Calculated properties

r2SCAN+rVV10 run on (101) surface of α-cristobalite SiO2 with 4.9 Q³ silanols/nm², band of the scissor of CH2 bonded to two C (one mode per cell) at the reacting site after the step O-H* + SiMe3(NC4H8) → O-SiMe2(NC4H8)* + CH4, simulation cell of 1.6 nm² (remark: such values missed their lab check in r2SCAN+rVV10; the product may have lower forms) finished: harmonic vibrational frequency = 1475 cm⁻¹, harmonic frequency ω of the deuterated analog (D for H) = 1078 cm⁻¹